Q: What does HISS give for Pd3Au3Ag3In5Sn in R3 (remark: doubtful: the cell and its end members may not have kept one structure)?
A: The energy of mixing from PdAuAgSn2 and PdAuAgIn2 in the P3m1 structure is -13.04 meV/atom.